Computed values

Formula, Case, Functional, Remark, Result
amorphous-phase Ga2O3, "O atom (bonded to 4 Ga; 3.79 Å from the defect) at interstitial H (charge -1; as H on metal; nearest metals Ga at 1.7 Å, Ga at 1.9 Å, Ga at 2.8 Å, Ga at 3.2 Å and Ga at 3.3 Å)", LAK on r2SCAN geometries, such values missed their lab check; a learned potential made the glass; usually not the lowest form at this charge, ¹⁷O C_Q -2.17 MHz
amorphous InGaZnO_x (In/Ga/Zn molar ratio 3/2/1), "O atom (bonded to 1 In, 1 Ga and 1 Zn; 3.90 Å from the defect) at interstitial H (charge +1; as a hydroxyl; nearest metals In at 2.4 Å, In at 2.6 Å, Ga at 3.0 Å, In at 3.1 Å and In at 3.3 Å)", LAK on r2SCAN geometries, such values missed their lab check; a learned potential made the glass, ¹⁷O C_Q 4.15 MHz
amorphous InGaZnO_x (In/Ga/Zn molar ratio 2/1/1), "O atom (bonded to 2 In and 1 Ga at 1.83 to 2.11 Å), quenched, defect-free, sample ID 8", r2SCAN with semicore states, such values missed their lab check; a learned potential made the glass, ¹⁷O C_Q 4.88 MHz
amorphous In-Zn oxide (In:Zn = 1:5), "O atom (bonded to 4 Zn; 3.31 Å from the defect) at an O vacancy (charge 0; the missing O was bonded to 1 In and 3 Zn; nearest metals In at 2.1 Å, Zn at 2.2 Å, Zn at 2.5 Å, Zn at 2.7 Å and Zn at 3.1 Å)", HSE06 on r2SCAN geometries, "such values missed their lab check; a learned potential made the glass; it may ionize in a larger cell; the sign means little, as η is near 1", ¹⁷O C_Q -2.69 MHz
amorphous GaZnO_x (Ga/Zn = 2/1), "O atom (bonded to 1 Ga and 3 Zn; 3.75 Å from the defect) at an O vacancy (charge +2; the missing O was bonded to 2 Ga and 1 Zn; nearest metals Ga at 2.0 Å, Ga at 2.4 Å, Zn at 2.9 Å, Ga at 3.0 Å and Zn at 3.7 Å)", LAK on r2SCAN geometries, such values missed their lab check; a learned potential made the glass; includes a lasting rearrangement of the glass, ¹⁷O C_Q 2.69 MHz
amorphous GaZnO_x (Ga/Zn = 1/1), "O atom (bonded to 1 Ga and 2 Zn; 3.13 Å from the defect) at an O vacancy (charge 0; the missing O was bonded to 2 Ga and 1 Zn; nearest metals Ga at 1.6 Å, Zn at 1.7 Å, Ga at 2.8 Å, Zn at 3.0 Å and Ga at 3.2 Å)", r2SCAN, such values missed their lab check; a learned potential made the glass, ¹⁷O C_Q 5.73 MHz; ηQ 0.40
amorphous InGaO_x (In/Ga = 1/2), "O atom (bonded to 3 Ga at 1.84 to 2.00 Å), quenched, defect-free, sample ID 5", r2SCAN with semicore states, such values missed their lab check; a learned potential made the glass, ¹⁷O C_Q 5.14 MHz
amorphous InGaZnO_x (In/Ga/Zn molar ratio 3/1/1), "O atom (bonded to 2 In and 1 Ga; 3.96 Å from the defect) at an O vacancy with one H 2.1 Å away (charge -1; as H on metal; the missing O was bonded to 1 In and 3 Zn; the metals nearest to the vacant site are Zn at 1.6 Å, Zn at 1.9 Å, In at 2.0 Å, Zn at 2.7 Å and Zn at 3.3 Å)", r2SCAN, "such values missed their lab check; a learned potential made the glass; it may ionize in a larger cell; metals trap two of the electrons, and in HSE06 such forms are almost never as stable as charge +1", ¹⁷O C_Q 3.05 MHz; ηQ 0.28
amorphous InGaZnO_x (In/Ga/Zn molar ratio 1/3/6), "O atom (bonded to 2 Ga and 1 Zn; 2.62 Å from the defect) at interstitial H (charge -1; as H on metal; nearest metals Zn at 1.6 Å, Zn at 1.7 Å, Zn at 2.8 Å, Zn at 2.8 Å and Ga at 2.9 Å)", HSE06 on r2SCAN geometries, such values missed their lab check; a learned potential made the glass; usually not the lowest form at this charge; includes a lasting rearrangement of the glass, ¹⁷O C_Q 6.04 MHz
amorphous InZnO_x (In/Zn = 5/1), "O atom (bonded to 3 In and 1 Zn; to 4 In without the defect; 3.13 Å from the defect) at an O vacancy holding two H (charge 0; as two H on metals; the missing O was bonded to 3 In; nearest metals In at 1.8 Å, In at 2.2 Å, In at 2.3 Å, In at 3.1 Å and In at 3.3 Å)", LAK on r2SCAN geometries, such values missed their lab check; a learned potential made the glass; includes a lasting rearrangement of the glass, ¹⁷O C_Q 1.55 MHz
amorphous In-Ga-Zn oxide (In:Ga:Zn = 1:1:2), "O atom (bonded to 2 In and 2 Zn; 2.46 Å from the defect) at an O vacancy with one H 2.1 Å away (charge -1; as H on metal; the missing O was bonded to 1 Ga and 3 Zn; the metals nearest to the vacant site are Ga at 1.5 Å, Zn at 1.7 Å, Zn at 1.8 Å, Zn at 2.0 Å and Zn at 3.3 Å)", LAK on r2SCAN geometries, "such values missed their lab check; a learned potential made the glass; it may ionize in a larger cell; metals trap two of the electrons, and in HSE06 such forms are almost never as stable as charge +1", ¹⁷O C_Q 1.81 MHz
amorphous In-Ga-Zn oxide (In:Ga:Zn = 3:1:2), "O atom (bonded to 1 In and 2 Ga; 2.80 Å from the defect) at an O vacancy holding two H (charge 0; as two H on metals; the missing O was bonded to 2 In, 1 Ga and 1 Zn; nearest metals In at 2.0 Å, In at 2.2 Å, Ga at 2.3 Å, Zn at 2.8 Å and Ga at 3.3 Å)", LAK on r2SCAN geometries, such values missed their lab check; a learned potential made the glass; includes a lasting rearrangement of the glass, ¹⁷O C_Q 5.04 MHz